ScNbP₂I₂ [Pm] by GW (G0W0 from PBE) -> theoretical bandgap 1.28 eV
FeCo2MnNi4 [P-4m2] by DFT (PBEsol) -> mass per unit volume 8.984 g/cm³, average nearest-neighbor distance 2.458 Å, a 3.520 Å, lattice parameter c 6.912 Å, average Mn-site bond length (12 nearest neighbors) 2.483 Å
zirconium(IV) carbide [P6₃/mmc] by PBE+SOC -> DOS near EF (about ±0.2 eV) 0.096 states/eV per atom
CsRbSCl₆ [P4₂/mmc] by PET-MAD-S 1.6 (machine-learned potential) -> Hill-averaged shear modulus GH 7.95 GPa, Young's modulus (Voigt–Reuss–Hill average) 19.74 GPa, ω_max(Γ) of the simulation cell 361.1 cm⁻¹, ΔE vs. F4̄3m order -0.736 meV per atom, Hill-averaged Poisson ratio 0.242, polycrystalline P-wave velocity 2.806 km/s